First-principles data

Q: What does transition-state theory on HSE06-D3(BJ)//r²SCAN+rVV10 give for acetic acid adsorbed on β-Si3N4(0001) with 6.0 OH and 6.0 NH per nm² (1.50 nm² cell) (remark: not checked against measurements; the slab has a lower form)?
A: The Arrhenius activation energy of molecular desorption at 250 °C is 0.68 eV, the base-10 logarithm of the rate constant for desorption of the intact molecule in s⁻¹ at 150 °C is 8.5, the base-10 logarithm of the rate constant for desorption of the intact molecule in s⁻¹ at 250 °C is 10.1, the base-10 logarithm of the rate constant for desorption of the intact molecule in s⁻¹ at 350 °C is 11.2 and the base-10 logarithm of the rate constant for desorption of the intact molecule in s⁻¹ at 450 °C is 11.9.

Task: estimate the transition-state theory on HSE06-D3(BJ)//r²SCAN+rVV10 result for MoO2Cl2 adsorbed on a full inhibitor layer of pinacolborane (bound by HBpin + H* → BC6H12O2* + H2; 2.8 per nm²), less one molecule per cell, on amorphous SiO2 with 4.1 OH per nm² (1.45 nm² cell) (remark: not checked against measurements; one patch of a glass that a learned potential made; the slab has a lower form; with estimated vibrations).
Answer: Arrhenius activation energy of molecular desorption at 400 °C 0.62 eV, base-10 logarithm of the rate constant for desorption of the intact molecule in s⁻¹ at 250 °C 10.4, base-10 logarithm of the rate constant for desorption of the intact molecule in s⁻¹ at 400 °C 11.8 and base-10 logarithm of the rate constant for desorption of the intact molecule in s⁻¹ at 550 °C 12.6

Task: estimate the transition-state theory on optB88-vdW//r²SCAN+rVV10 result for WCl5 adsorbed on a full inhibitor layer of acetylacetone (enol) (bound by Hacac → C5H7O2* + ½ H2; 2.7 per nm²), less one molecule per cell, on bare (110) face of tungsten (1.48 nm² cell) (remark: not checked against measurements; with estimated vibrations).
Answer: Arrhenius activation energy of molecular desorption at 400 °C 5.41 eV, base-10 logarithm of the rate constant for desorption of the intact molecule in s⁻¹ at 250 °C -34.6, base-10 logarithm of the rate constant for desorption of the intact molecule in s⁻¹ at 400 °C -22.9 and base-10 logarithm of the rate constant for desorption of the intact molecule in s⁻¹ at 550 °C -15.6

Q: What does transition-state theory on r²SCAN+rVV10 give for trichloro(cyclopentadienyl)hafnium adsorbed on bare (0001) face of ruthenium (1.01 nm² cell) (remark: the adsorbed molecule has a nearly broken bond)?
A: The Arrhenius activation energy of molecular desorption at 250 °C is 3.55 eV, the log10 of the prefactor of molecular desorption in s⁻¹ at 250 °C is 18.8, the base-10 logarithm of the rate constant for desorption of the intact molecule in s⁻¹ at 150 °C is -23.5, the base-10 logarithm of the rate constant for desorption of the intact molecule in s⁻¹ at 250 °C is -15.4, the base-10 logarithm of the rate constant for desorption of the intact molecule in s⁻¹ at 350 °C is -9.9 and the base-10 logarithm of the rate constant for desorption of the intact molecule in s⁻¹ at 450 °C is -6.0.

Q: What does transition-state theory on HSE06-D3(BJ)//r²SCAN+rVV10 give for tetrakis(tert-butoxo)hafnium adsorbed on a full inhibitor layer of acetic acid (bound by AcOH + OH* → C2H3O2* + H2O; 6.7 per nm²), less one molecule per cell, on a-HfO2 with a surface OH coverage of 6.7 per nm² (1.19 nm² cell) (remark: not checked against measurements; crowded by its periodic images; one patch of a glass that a learned potential made; with estimated vibrations)?
A: The Arrhenius activation energy of molecular desorption at 250 °C is 1.06 eV, the base-10 logarithm of the rate constant for desorption of the intact molecule in s⁻¹ at 150 °C is 9.6 and the base-10 logarithm of the rate constant for desorption of the intact molecule in s⁻¹ at 250 °C is 12.1.

Q: What does transition-state theory on optB88-vdW//r²SCAN+rVV10 give for bis(ethylcyclopentadienyl)ruthenium adsorbed on a full inhibitor layer of (dimethylamino)trimethylsilane (bound by SiMe3(NMe2) → SiC4H12N* + CH3*; 0.9 per nm²) on bare amorphous Al2O3 surface (1.11 nm² cell) (remark: not checked against measurements; one patch of a glass that a learned potential made; with estimated vibrations)?
A: The Arrhenius activation energy of molecular desorption at 250 °C is 1.41 eV, the base-10 logarithm of the rate constant for desorption of the intact molecule in s⁻¹ at 150 °C is 1.4, the base-10 logarithm of the rate constant for desorption of the intact molecule in s⁻¹ at 250 °C is 4.6 and the base-10 logarithm of the rate constant for desorption of the intact molecule in s⁻¹ at 350 °C is 6.8.